Calculated properties

| formula | symmetry | method | volume [Å^3/atom] |
|---|---|---|---|
| PdAs2F8 | C2/m | r²SCAN+rVV10 | 15.1 |